Crystal	Symmetry	System	Theory	Remark	Result
Mo	Im-3m	pair of substitutional chlorine atoms on the Mo sublattice, 108-site supercell, 2.59 Å apart on lattice sites 2.73 Å apart, no shared host neighbours	PBEsol on rescaled r2SCAN geometries	the same calculation in r2SCAN missed its lab check on indium's pairs in Cu and Ag	binding energy Eb (positive values indicate an attractive interaction) 0.748 eV
P42/nmc tetragonal ZrO2 containing 3.12% strontium and 6.25% niobium on the metal sites	-	unstressed, disorder represented by a single Zr29Nb2SrO64 quasirandom cell	r2SCAN+rVV10	-	crystal density 6.060 g/cm3; effective polar phonon frequency 225 cm-1
the reactant complex of the gas-phase silylation Ni(tmeda)Cl2 + SiH2Cl2 → Ni(SiHCl2)(tmeda)Cl + HCl	-	triplet; tmeda: tetramethylethylenediamine	r2SCAN-D4//ωB97X-D3(BJ)	not checked against measurements	relative enthalpy at 298 K (vs. separated reactants) -19.8 kJ/mol
OH-terminated α-cristobalite SiO2(101) with 4.9 OH nm⁻² as single silanols	-	reaction Sn-O-H* + SiMe3(NMe2) → Sn-O-SiMe3* + HNMe2 (next cycle's ligand exchange; following O-H* + SnCl4 → O-SnCl3* + HCl and then O-SnCl3* + H2O → O-SnCl2(OH)* + HCl and then O-SnCl2(OH)* + H2O → O-SnCl(OH)2* + HCl and then O-SnCl(OH)2* + H2O → O-Sn(OH)3* + HCl; the grafted Sn is bonded to one O and one OH of the surface), calculated in a cell of 1.63 square nanometers	r2SCAN+rVV10	the reference surface relaxed to a lower form; the saddle covers only a later part of the step; the starting fragment isn't quite the equation's	saddle-point distance R(H···N) of the bond formed in the reaction 1.03 Å; saddle-point distance R(Si···O) of the bond formed in the reaction 1.93 Å; TS bond length of the scissile O-H bond 2.36 Å; TS bond length of the scissile Si-N bond 2.12 Å